Simulation summary

| Crystal | Symmetry | System | Method | Remark | Density of states within about 0.4 eV of the Fermi level [states/eV per atom] | Spin polarisation near the Fermi level [%] |
|---|---|---|---|---|---|---|
| UNCl | P4/nmm | S substitutional on N (S_N), site fraction 1/8 | PBEsol+U | doubtful | 0.116 | 98.78 |